rev-vdW-DF2 run on cyclo-C(CCH)CHCHCHCHCH adsorbed on Mo(110) finished: shortest C–Mo bond length between adsorbate and surface = 2.10 Å, d_max(C-C) within the adsorbate = 1.48 Å